Q: What does HSE06 on r²SCAN geometries give for an O atom (bonded to 2 Ga and 2 Zn; to 2 Ga and 1 Zn without the defect; 3.62 Å from the defect) at interstitial H (charge -1; as H on metal; nearest metals Ga at 1.7 Å, Zn at 1.8 Å, Ga at 2.2 Å, Ga at 2.6 Å and In at 3.5 Å) in amorphous In-Ga-Zn-O (In:Ga:Zn = 1:3:6) (remark: such values missed their lab check; a learned potential made the glass; usually not the lowest form at this charge)?
A: The NQCC C_Q for ¹⁷O is -4.32 MHz.

Task: estimate the HSE06 on r²SCAN geometries result for an O atom (bonded to 1 In, 1 Ga and 1 Zn; 3.38 Å from the defect) at interstitial H (charge -1; as H on metal; nearest metals In at 1.9 Å, In at 2.0 Å, Ga at 2.8 Å, Ga at 3.0 Å and In at 3.5 Å) in amorphous In-Ga-Zn oxide (In:Ga:Zn = 3:2:1) (remark: such values missed their lab check; a learned potential made the glass; the structure isn't a minimum in HSE06; usually not the lowest form at this charge; the sign means little, as η is near 1).
Answer: NQCC C_Q for ¹⁷O -5.37 MHz

Task: estimate the LAK on r²SCAN geometries result for an O atom (bonded to 3 In and 1 Ga; 3.97 Å from the defect) at an O vacancy (charge +2; the missing O was bonded to 2 In and 1 Zn; nearest metals Zn at 2.1 Å, In at 2.2 Å, In at 2.3 Å, In at 3.3 Å and Zn at 3.5 Å) in amorphous In-Ga-Zn-O (In:Ga:Zn = 2:1:3) (remark: such values missed their lab check; a learned potential made the glass).
Answer: NQCC C_Q for ¹⁷O 2.45 MHz

Task: estimate the LAK on r²SCAN geometries result for an O atom (bonded to 1 Ga and 3 Zn; 2.87 Å from the defect) at an O vacancy holding one H (charge -1; as H on metal; the missing O was bonded to 2 Ga and 1 Zn; nearest metals Ga at 1.9 Å, Zn at 1.9 Å, Ga at 2.4 Å, Zn at 3.2 Å and Ga at 3.3 Å) in amorphous Ga-Zn oxide (Ga:Zn = 1:1) (remark: such values missed their lab check; a learned potential made the glass; metals trap two of the electrons, and in HSE06 such forms are almost never as stable as charge +1).
Answer: NQCC C_Q for ¹⁷O 3.08 MHz

Q: What does LAK on r²SCAN geometries give for an O atom (bonded to 4 In at 2.12 to 2.40 Å) in amorphous In-Ga-Zn-O (In:Ga:Zn = 4:1:1) (undefected host, quenched structure no. 4) (remark: such values missed their lab check; a learned potential made the glass)?
A: The NQCC C_Q for ¹⁷O is 2.29 MHz.

Q: What does r²SCAN with semicore states give for an O atom (bonded to 3 In at 2.03 to 2.15 Å) in amorphous In-Ga-Zn-O (In:Ga:Zn = 3:1:1) (undefected host, quenched structure no. 4) (remark: such values missed their lab check; a learned potential made the glass)?
A: The NQCC C_Q for ¹⁷O is 5.37 MHz.

Q: What does r²SCAN give for an O atom (bonded to 1 In and 3 Zn; 3.56 Å from the defect) at an O vacancy (charge 0; the missing O was bonded to 1 In and 3 Zn; nearest metals Zn at 1.7 Å, Zn at 1.8 Å, In at 2.0 Å, Zn at 2.4 Å and In at 3.3 Å) in a-InZnO (In:Zn = 1:3) (remark: such values missed their lab check; a learned potential made the glass; the sign means little, as η is near 1)?
A: The NQCC C_Q for ¹⁷O is 2.97 MHz and the quadrupolar asymmetry is 0.96.

Q: What does LAK on r²SCAN geometries give for an O atom (bonded to 1 In, 2 Ga and 1 Zn; 3.08 Å from the defect) at interstitial H (charge -1; as H on metal; nearest metals Zn at 1.8 Å, In at 1.9 Å, Ga at 2.6 Å, Zn at 2.7 Å and Ga at 3.4 Å) in a-InGaZnO₄ (low density, 5.53 g/cc) (remark: such values missed their lab check; a learned potential made the glass; usually not the lowest form at this charge)?
A: The NQCC C_Q for ¹⁷O is 2.15 MHz.

Q: What does LAK on r²SCAN geometries give for an O atom (bonded to 2 In and 1 Zn; 3.78 Å from the defect) at interstitial H (charge +1; as a hydroxyl; nearest metals Zn at 2.5 Å, In at 2.5 Å, In at 2.7 Å, In at 2.7 Å and In at 2.8 Å) in a-InZnO (In:Zn = 1:2) (remark: such values missed their lab check; a learned potential made the glass)?
A: The NQCC C_Q for ¹⁷O is 4.18 MHz.

Task: estimate the LAK on r²SCAN geometries result for an O atom (bonded to 2 In and 2 Zn at 1.95 to 2.11 Å) in amorphous In-Ga-Zn-O (In:Ga:Zn = 2:1:1) (undefected host, quenched structure no. 1) (remark: such values missed their lab check; a learned potential made the glass).
Answer: NQCC C_Q for ¹⁷O 2.04 MHz

Task: estimate the HSE06 on r²SCAN geometries result for an O atom (bonded to 2 In and 1 Zn; to 2 In, 1 Ga and 1 Zn without the defect; 3.82 Å from the defect) at interstitial H (charge -1; as H on metal; nearest metals Zn at 1.5 Å, In at 2.0 Å, In at 3.3 Å, Zn at 3.6 Å and In at 3.7 Å) in amorphous In-Ga-Zn oxide (In:Ga:Zn = 1:1:2) (remark: such values missed their lab check; a learned potential made the glass; usually not the lowest form at this charge; includes a lasting rearrangement of the glass).
Answer: NQCC C_Q for ¹⁷O 3.91 MHz

Q: What does r²SCAN with semicore states give for an O atom (bonded to 3 Ga at 1.82 to 2.04 Å) in a-GaZnO (Ga:Zn = 5:1) (undefected host, quenched structure no. 2) (remark: such values missed their lab check; a learned potential made the glass)?
A: The NQCC C_Q for ¹⁷O is 3.66 MHz.